Simulation summary

## monoclinic ZrSi2O6 (space group C2), on the lattice of GeSi2O6
HSE06 results
theoretical E_gap: 7.01 eV